Simulation summary

Within ωB97M-V/SMD//B3LYP-D4 with no outer waters, aqueous [Ni(C10H12N2O8)(OH)]³⁻ (octahedral, triplet, ligand bound by 2 amine N and 3 carboxyl O; ligand, in any protonation state: ethylenediaminetetraacetate) is found to have a HOMO energy of -8.276 eV, a LUMO energy (may be a diffuse state) of 0.988 eV, a continuum solvation energy of -1494.5 kJ/mol and a dipole moment (about the center of mass) of 15.55 D.

Within ωB97M-V/SMD//B3LYP-D4 with no outer waters, the aqueous [Zr(C5H8NO2)(OH)3(H2O)] complex (distorted octahedral, singlet, ligand bound by 1 amine N and 1 carboxyl O; ligand, in any protonation state: L-prolinate) is found to have a HOMO energy of -10.012 eV, a LUMO energy (may be a diffuse state) of 0.645 eV, a continuum solvation energy of -173.6 kJ/mol and a dipole moment of 13.26 D.